* gas-phase dissociative electron attachment e⁻ + SeMe(NHMe) → Se(NHMe)⁻ + CH3: ωB97M-V//ωB97X-D3(BJ) (remark: not checked against measurements) thermochemical onset at 0 K 0.93 eV
* antiparallel bilayer PtSe₂ sliding from AbC AcB to AbC BaC stacking, stacking notation starts at the bottom, capitals mark anions: HSE06-D3(BJ) on r²SCAN+rVV10 geometries (remark: not checked against measurements) change in the potential step ΔV = V(vacuum above) − V(vacuum below) -170.4 mV, switchable 2D polarisation (half the magnitude of the change in vertical dipole per unit area) 0.755 pC/m